Relaxed structures from a DFT study of the aqueous cleavage of the Ge-Si bond of GeH2(OH)-SiH3 (a cluster model of SiGe) by OH⁻ with N(CH3)4⁺; 3 further explicit waters, its parts already together

They can include metastable forms and fragments. Learned potentials proposed many of the starting structures.

The reactants' complex (4 C, 1 Ge, 25 H, 1 N, 5 O and 1 Si atoms, singlet), relaxed in B3LYP-D4 in a continuum of water:
37
pbc="F F F"
O 1.142 -1.804 0.98
Ge 2.401 -0.548 0.976
Si 3.158 -0.165 -1.272
O -2.266 -2.84 -0.002
C 0.143 2.674 -0.758
N -1.183 2.026 -0.499
C -1.112 0.572 -0.858
C -1.527 2.165 0.953
C -2.237 2.694 -1.329
O 1.762 -4.141 1.968
O 0.215 -2.6 -1.301
O -1.125 -1.493 2.191
H -1.979 -2.371 0.814
H 3.59 -1.007 1.867
H 1.834 0.758 1.599
H 4.202 0.896 -1.312
H 3.748 -1.41 -1.835
H 2.04 0.256 -2.155
H -1.452 -2.828 -0.555
H 0.896 2.183 -0.131
H 0.067 3.737 -0.501
H 0.39 2.552 -1.819
H -2.092 0.119 -0.67
H -0.351 0.093 -0.235
H -0.847 0.486 -1.917
H -0.742 1.679 1.544
H -2.494 1.679 1.13
H -1.584 3.232 1.198
H -3.199 2.209 -1.126
H -1.969 2.582 -2.387
H -2.277 3.755 -1.055
H 1.54 -3.221 1.607
H 1.615 -4.076 2.922
H 0.626 -2.286 -0.421
H 0.649 -3.443 -1.496
H -1.369 -0.558 2.142
H -0.212 -1.554 1.742

The products' complex (4 C, 1 Ge, 25 H, 1 N, 5 O and 1 Si atoms, singlet), relaxed in B3LYP-D4 in a continuum of water:
37
pbc="F F F"
O 0.011 -2.83 1.26
Ge 1.127 -3.14 -0.181
Si 3.122 0.026 1.992
O 0.638 -2.177 -1.551
C -0.924 0.478 0.517
N -0.898 1.905 0.057
C -1.117 1.953 -1.425
C 0.432 2.512 0.385
C -1.983 2.674 0.748
O -1.857 -1.834 -2.129
O -2.639 -2.774 0.383
O 2.042 -0.111 -2.3
H 0.218 -1.985 1.69
H 2.549 -2.775 0.305
H 0.915 -4.653 -0.394
H 3.325 1.31 2.708
H 1.777 -0.506 2.313
H 4.158 -0.947 2.418
H 1.512 -0.91 -1.968
H -1.904 0.052 0.276
H -0.135 -0.072 -0.005
H -0.752 0.457 1.6
H -0.316 1.384 -1.912
H -2.092 1.505 -1.648
H -1.093 3.001 -1.746
H 1.21 1.944 -0.136
H 0.432 3.555 0.048
H 0.581 2.46 1.471
H -2.947 2.217 0.499
H -1.807 2.629 1.83
H -1.95 3.713 0.399
H -0.87 -1.994 -1.916
H -2.476 -2.45 -0.532
H -2.062 -2.44 -2.855
H -1.733 -2.809 0.766
H 2.278 0.378 -1.499
H 3.228 0.257 0.531

An intermediate (4 C, 1 Ge, 25 H, 1 N, 5 O and 1 Si atoms, singlet), relaxed in B3LYP-D4 in a continuum of water:
37
pbc="F F F"
O -1.421 -3.463 -1.48
Ge -1.828 -1.549 -1.471
Si -0.32 -0.82 -3.169
O -2.261 0.628 -1.265
C 1.059 0.795 0.606
N 1.65 -0.344 1.382
C 1.951 -1.482 0.453
C 0.672 -0.795 2.425
C 2.916 0.107 2.046
O -0.71 2.707 -1.671
O -2.576 1.112 1.293
O -1.278 3.577 0.935
H -1.552 -3.84 -2.363
H -1.459 -1.455 0.015
H -3.326 -1.691 -1.821
H 0.734 0.058 -2.595
H 0.366 -1.954 -3.851
H -1.045 -0.041 -4.208
H -3.064 0.815 -1.77
H 1.782 1.111 -0.154
H 0.135 0.451 0.132
H 0.847 1.616 1.299
H 1.015 -1.805 -0.015
H 2.391 -2.3 1.035
H 2.657 -1.131 -0.309
H 0.463 0.048 3.093
H 1.118 -1.627 2.985
H -0.245 -1.121 1.921
H 2.678 0.937 2.722
H 3.618 0.434 1.27
H 3.334 -0.737 2.609
H 0.196 2.383 -1.785
H -1.276 1.875 -1.548
H -2.484 0.896 0.306
H -1.999 0.476 1.74
H -1.743 2.748 1.19
H -0.993 3.381 0.014

An intermediate (4 C, 1 Ge, 25 H, 1 N, 5 O and 1 Si atoms, singlet), relaxed in B3LYP-D4 in a continuum of water:
37
pbc="F F F"
O 0.713 2.491 -1.771
Ge -1.048 2.893 -1.893
Si -2.243 -1.11 -2.134
O 1.451 3.149 0.797
C 1.097 -0.299 0.682
N 0.688 -1.633 1.231
C -0.721 -1.548 1.738
C 1.603 -2.014 2.355
C 0.77 -2.666 0.148
O -1.942 1.858 -0.712
O -0.966 2.298 1.789
O 1.299 0.042 -2.912
H 1.065 2.707 -0.87
H -1.432 2.535 -3.329
H -1.282 4.331 -1.424
H -2.601 -2.425 -1.446
H -0.961 -1.626 -2.8
H -3.143 -1.287 -3.356
H 2.145 2.583 1.165
H 0.402 -0.025 -0.119
H 2.118 -0.379 0.292
H 1.051 0.437 1.492
H -1.008 -2.529 2.135
H -0.76 -0.787 2.526
H -1.373 -1.265 0.903
H 2.628 -2.061 1.968
H 1.525 -1.253 3.14
H 1.293 -2.993 2.739
H 1.807 -2.717 -0.205
H 0.459 -3.631 0.564
H 0.105 -2.369 -0.67
H -2.06 0.917 -1.075
H 0.617 2.855 1.242
H -1.381 2.088 0.913
H -1.508 3.01 2.159
H 1.108 0.901 -2.467
H 0.484 -0.478 -2.794
